Simulation summary

Calculations on Ti_5 cluster supported on a MoTe2 monolayer (most favorable adsorption geometry found, cluster unreacted with the surface) with r²SCAN+rVV10 (remark: this method missed its lab check; rests on an intact structure that is metastable against reacting with the surface; the program warned about an electronic state) yield a single-atom removal energy, referenced to an isolated adatom on the surface of 1.92 eV.
With HSE06 on r²SCAN geometries, we obtain for an O atom (bonded to 2 Ga and 1 Zn; 3.56 Å from the defect) at an O vacancy (charge 0; the missing O was bonded to 1 In, 1 Ga and 2 Zn; nearest metals In at 1.6 Å, Ga at 1.9 Å, Zn at 2.1 Å, Zn at 2.1 Å and Zn at 3.5 Å) in amorphous indium gallium zinc oxide with an atomic ratio of In:Ga:Zn = 1:3:6 (remark: such values missed their lab check; a learned potential made the glass) a ¹⁷O quadrupolar coupling constant C_Q of 4.35 MHz.
Calculations on a pair made of substitutional Ga and substitutional Ga in silicon (overall spin moment 0 μB when the defect charge is 0, 1 μB when it is -1) with DD-r²SCAN (remark: such values missed their lab check) yield a PL FWHM (0 K, electron capture, initial charge 0) of 0.19 eV and a photoluminescence linewidth at 0 K for recombination of a valence-band hole with the defect in charge state -1 of 0.11 eV.
With LAK on r²SCAN geometries, we obtain for a Ga atom (neighbours O at 1.82, 1.87 and 1.89 Å; H at 1.61 Å; nearest metal Ga at 2.75 Å; 1.61 Å from the defect) at an O vacancy holding one H (charge +1; as H on metal; the missing O was bonded to 1 Ga and 3 Zn; nearest metals Ga at 1.8 Å, Zn at 2.1 Å, Zn at 2.6 Å, Zn at 2.8 Å and Ga at 3.2 Å) in amorphous Ga-Zn mixed oxide with a molar Ga-to-Zn ratio of 1:5 (remark: such values missed their lab check; a learned potential made the glass) a ⁷¹Ga quadrupole coupling constant (C_Q) of 18.1 MHz and a quadrupolar asymmetry of 0.20.
With ωB97M(2) with measured sublimation enthalpies, we obtain for the reaction 1/3 [CuCl]3(g) + 1/2 chd(g) → Cu(s) + 1/2 C6H6(g) + HCl(g) (chd: 1,3-cyclohexadiene) (remark: the same calculation in ωB97M-V missed its lab check) a reaction enthalpy at 298 K of -0.01 eV.
Calculations on an ordered alloy with Be on 1 of 16 Ru sites in Ru (space group P63/mmc) (neutral Ru15Be cell of symmetry P-6m2, in tension along [0001], other stresses relaxed) with DFT (r2SCAN) (remark: not checked against measurements; run without spin, though a magnetic state lies lower at the highest stress; earlier instabilities weren't tested; the pure host has one before its peak) yield an ideal tensile strength σ_ideal at the first Cauchy stress maximum of 33.5 GPa, an ε_eng at peak tensile stress of 12.5 % and a change in ideal tensile strength relative to the pure host of -26.2 %.
With hybrid DFT (HSE06), we obtain for Si at the O position in corundum-type gallium(III) oxide (remark: an unsure finite-size correction; the host's gap may be too narrow) a (6+/4+) transition level below the conduction band of 2.25 eV.
With hybrid DFT (HSE06), we obtain for a pair made of Ca at the Al position and Mg at the Al position in aluminum nitride (charge +1, spin 3/2, about Cs symmetry, nucleus: Ca with 5 N at 2.20 to 2.75 Å, part of the defect, 2.2 Å from the atom with the most spin) (remark: a state with opposed spins is lower; the ground state is unsure) a ⁴³Ca quadrupolar coupling constant CQ of 3.96 MHz, a η_EFG of 0.37, a Voronoi spin population of the atom of 0.142 electrons, a local s-channel spin population (PAW-sphere projection) of 0.032 electrons, a p-projected spin magnetization within the atom's PAW sphere of 0.027 electrons and a Nd↑ − Nd↓ in the atom's PAW sphere of 0.100 electrons.
Calculations on an O atom (bonded to 3 Ga; to 2 Ga and 1 Zn without the defect; 1.64 Å from the defect) at an O vacancy with one H 3.9 Å away (charge -1; as H on metal; the missing O was bonded to 2 Ga and 1 Zn; the metals nearest to the vacant site are Ga at 1.3 Å, Ga at 2.1 Å, In at 2.1 Å, Ga at 3.3 Å and Ga at 3.4 Å) in amorphous indium gallium zinc oxide with an atomic ratio of In:Ga:Zn = 1:2:1 with HSE06 on r²SCAN geometries (remark: such values missed their lab check; a learned potential made the glass; metals trap two of the electrons, and in HSE06 such forms are almost never as stable as charge +1) yield a ¹⁷O quadrupolar coupling constant C_Q of 6.39 MHz.
Calculations on a pair made of Nb at the Zr position and F at an interstitial site in monoclinic zirconium dioxide (space group P21/c) (charge -1, spin 1/2, about C1 symmetry, nucleus: O with 1 Nb at 1.99 Å and 2 Zr at 2.07 to 2.08 Å, 1.99 Å from the atom with the most spin) with hybrid DFT (HSE06) yield an oxygen-17 hyperfine interaction tensor eigenvalue closest to zero of -3.85 MHz, a ¹⁷O principal hyperfine coupling constant (middle by magnitude) of 6.92 MHz, a principal component of A(¹⁷O) with the largest absolute value of 8.75 MHz and a core spin-polarisation contribution to A_iso(¹⁷O) of 0.93 MHz.
With transition-state theory on rev-vdW-DF2//r²SCAN+rVV10, we obtain for the reaction O-Sn(NMe2)3* + H2O2 → O-Sn(NMe2)2(OOH)* + HNMe2 (co-reactant's ligand exchange; following O-H* + Sn(NMe2)4 → O-Sn(NMe2)3* + HNMe2; the grafted Sn is bonded to one O of the surface) on α-cristobalite SiO2(101) with 4.9 single silanols per nm² (1.63 nm² cell) (remark: r2SCAN+rVV10 missed its lab check on barriers; the products lie above the transition state) a base-10 logarithm of the forward reaction rate constant (s⁻¹) from the adsorbed complex at 100 °C of 10.6, a base-10 logarithm of the forward reaction rate constant (s⁻¹) from the adsorbed complex at 200 °C of 10.7, a base-10 logarithm of the forward reaction rate constant (s⁻¹) from the adsorbed complex at 300 °C of 10.7 and a base-10 logarithm of the forward reaction rate constant (s⁻¹) from the adsorbed complex at 400 °C of 10.8.
Calculations on gaseous BCl(PH3) (name: chloro(phosphine)boron) with binary-encounter-Bethe (BEB) theory on G0W0 levels//ωB97X-D3(BJ) (remark: not checked against measurements; a ground state's spin is unsure) yield an electron energy E_max at peak ionization cross section of 62 eV.
Calculations on Al on C's site next to Mg on C's site in C (space group Fd-3m) (charge +1, spin 1, about C3v symmetry, nucleus: Al with 9 C at 1.78 to 2.11 Å and 1 Mg at 2.12 Å, part of the defect, 3.63 Å from the atom with the most spin) with r²SCAN on HSE06 geometries (remark: the isotropic part lacks core polarization) yield a ²⁷Al isotropic hyperfine coupling constant of -3.90 MHz and a ²⁷Al dipolar hyperfine coupling b (A∥ = a_iso + 2b) of -0.05 MHz.
Calculations on a pair made of C at the N position and H at an interstitial site in h-boron nitride (space group P63/mmc) (at the measured lattice, charge -1, spin 1/2, about C3v symmetry, nucleus: N with 3 B at 1.43 to 1.45 Å, 3.02 Å from the atom with the most spin, mean of 6 alike) with hybrid DFT (HSE06) (remark: this charge is never the stable one) yield a ¹⁴N isotropic hyperfine coupling constant of -1.15 MHz, a ¹⁴N dipolar HFCC A_dip (A∥ = A_iso + 2A_dip) of 0.10 MHz, a ¹⁴N nuclear quadrupole coupling constant of -0.31 MHz, a η_EFG of 0.44, a Voronoi spin population of the atom of 0.000 electrons and a p-projected spin magnetization within the atom's PAW sphere of -0.003 electrons.
With DFT (r2SCAN), we obtain for O interstitial in amorphous In-Ga-O (In:Ga = 1:5) (per-site values, averaged) (remark: a learned potential made the glass; not checked against measurements; a lower hop is often missed) a lowest single-hop barrier (charge -2, the spare oxide ion moves on) of 0.84 eV.
With optB88-vdW on rev-vdW-DF2 geometries, we obtain for an ordered monolayer of the thiol C6HF5S (R-SH → RS* + H*, R = pentafluorophenyl, H* on a surface anion) on clean monoclinic WO3(001) (remark: this kind of calculation missed its lab check; at one density or more, protons moved, so the layer isn't quite the equation's product) a grafting density that minimizes the energy per molecule (candidates 1.84 and 3.69) of 3.69 molecules/nm².